DFT (r2SCAN) predicts that a (001)-oriented HfTi4N4 surface (I4/m) (thickness t = 8.4 Å) has a surface energy γ of 1.62 J m⁻². DFT-LDA gives a (100)-oriented Mg2HfO4 surface (C2/m) (thickness t = 5.3 Å) (remark: doubtful: it includes the strain energy of another functional's geometry) a surface energy γ of 0.96 J m⁻². PET-OMat-S (machine-learned potential) predicts that the (10-10) surface of YbAuIn (P-62m) (20.2 Å film) has a surface energy γ of 1.09 J m⁻². r²SCAN+rVV10 gives a (110)-oriented Sc2HfIn3 surface (P4/mmm) (thickness t = 8.9 Å) a surface energy γ of 1.31 J m⁻². rMS-RPBEl predicts that a (110)-oriented Sc2FeAg surface (P4/mmm) (thickness t = 4.4 Å) (remark: doubtful: it includes the strain energy of another functional's geometry) has a surface energy γ of 1.33 J m⁻². DFT (r2SCAN) gives a (100)-oriented YIrZn surface (Cmcm) (thickness t = 8.3 Å) a surface energy γ of 1.48 J m⁻². DFT (r2SCAN) predicts that the (010) surface of PdNi3 (C2/m) (5.2 Å film) has a surface energy γ of 2.14 J m⁻². DFT-LDA gives a (111)-oriented RhPt3 surface (Pm-3m) (thickness t = 4.5 Å) (remark: doubtful: it includes the strain energy of another functional's geometry) a surface energy γ of 2.26 J m⁻².